[PBEsol] Y4RuNi (I422): mean atomic volume = 23.1 Å³ per atom